Simulation summary

crystal & symmetry & case & method & result \\
\hline
SrCu$_{2}$Al$_{3}$ intermetallic & Cmcm & $\mathrm{Sn_{Al}}$ defect (7-fold site), 1 out of 12 & DFT (PBEsol) & N(E) within ~0.4 eV of E$_{F}$ 0.232 states/eV per atom \\
ZrRuIn & Cmcm & - & r2SCAN+SOC & N(E) within ~0.2 eV of E$_{F}$ 0.648 states/eV per atom \\
hafnium titanium germanide (Hf$_{5}$Ti$_{5}$Ge$_{6}$) & Amm2 & neutral $\mathrm{V_{Ge}}$ defect (site 3 of 4), calculated in a cell of 32 atoms & SG4 & N(E) within ~0.4 eV of E$_{F}$ 0.744 states/eV per atom \\
Ta4N5 & I4/m & (100) surface, 13.6 Å film & r2SCAN+SOC & N(E) within ~0.2 eV of E$_{F}$ 0.272 states/eV per atom \\